Simulation summary

When orthorhombic AlPSe4 (I222, no. 23) is calculated with r²SCAN+rVV10, the enthalpy of formation is -0.45 eV/atom.